Computed values

| formula | symmetry | system | method | lowest ω_opt(Γ) (< 0 if imaginary) [cm^-1] |
|---|---|---|---|---|
| La4Mg3Ga | R-3m | at 2 GPa | DFT-PBEsol | 68.46 |
| InAlB2P4 | Pmm2 | at 7.5 GPa | DFT (LDA) | 77.01 |
| CaRh₂TlSn | I4mm, no. 107 | external pressure of 5 GPa | DFT-PBEsol | 61.98 |
| TiZrSnS₆ | Cm, no. 8 | under biaxial strain of +0.8% in the (001) plane | MACE-MPA-0+D3(BJ) (machine-learned potential) | -64.58 |